Simulation summary

V2MnH6 [No. 139] by r2SCAN → average volume per atom 6.7 Å³ per atom
NdHfAl2 [No. 11] by r2SCAN → average volume per atom 21.8 Å³ per atom
ZnFeO2 [No. 8] by r2SCAN+U → average volume per atom 12.1 Å³ per atom
Sc2Ir2B [No. 62] by r2SCAN → average volume per atom 15.0 Å³ per atom